Simulation summary

Formula, Space group, Functional, Electron effective mass for density of states calculations [mₑ], Hole density-of-states effective mass [mₑ], Minimum energy separation to the next conduction band for states near the CBM [eV], Minimum directional electron effective mass [mₑ], Maximum directional electron effective mass [mₑ], abs(E_c↑ − E_c↓) [eV]
Br12Mg7, "R-3, #148", r²SCAN+rVV10, 7.86, 8.69, 0.06, 1.95, 7.36, 0.00
In2Mo3O12, R-3c, r²SCAN+rVV10, 13.31, 6.82, 0.00, 7.61, 8.00, 0.00